{"compound": "H-covered diamond(111)", "system": "neutral As atom on C's site, 0.88 nm² cell", "method": "r²SCAN+rVV10", "remark": "this method missed its lab check; a carrier lies partly on the slab's underside; its electronic state is in doubt", "segregation energy from the eighth atomic layer to the second atomic layer (negative if favourable) [eV]": -1.70, "segregation energy from the eighth atomic layer to the third atomic layer (negative if favourable) [eV]": -0.60, "segregation energy from the eighth atomic layer to the fourth atomic layer (negative if favourable) [eV]": -0.17, "segregation energy from the eighth atomic layer to the top atomic layer, with that site's H gone to the gas as ½ H2 (negative if favourable) [eV]": -5.90}
{"compound": "3C-SiC(001) 2×1 covered by H", "system": "neutral O atom on C's site, 1.52 nm² simulation cell", "method": "r²SCAN+rVV10", "remark": "this method missed its lab check; includes a rearrangement of the surface", "segregation energy from the eighth atomic layer to the second atomic layer (negative if favourable) [eV]": -0.72, "segregation energy from the eighth atomic layer to the fourth atomic layer (between the dimer rows) (negative if favourable) [eV]": 0.16, "segregation energy from the eighth atomic layer to the fourth atomic layer (under a dimer row) (negative if favourable) [eV]": 0.31, "segregation energy from the eighth atomic layer to the sixth atomic layer (negative if favourable) [eV]": 0.05}